First-principles data

r²SCAN+rVV10 gives SrSeO3 (P21/m) a modulus of rigidity of 33 GPa and an elastic modulus (E) of 85 GPa.